First-principles data

formula & symmetry & case & functional & result \\
\hline
tetragonal Cu2Hf2Pd(1 0 0) & P4/mbm & 13.6 Å film & r2SCAN+SOC & electronic density of states near the Fermi level (within about 0.2 eV) 0.785 states/eV per atom \\
rhombohedral S4Te3Zn7 & R3m & neutral v_S center (site 2 of 4), 42-atom cell & r2SCAN & average outward breathing displacement of the defect's nearest neighbours -0.139 angstrom; greatest distance moved by any host atom 0.704 angstrom \\
Sr2Bi2O5 & Pnma & Si substituting for Bi (site 2 of 2), 1 in 8 & r2SCAN & lattice constant a 14.34 angstrom; cell length b 6.143 angstrom; cell parameter along the c axis 7.627 angstrom; mean dopant-site bond length (CN = 3) 1.637 angstrom; atomic volume change ΔΩ/Ω_0 -1.578 % \\
rhombohedral Cu2MgZn4 & R-3m & - & PBEsol & atomic volume 13.7 Å^3/atom \\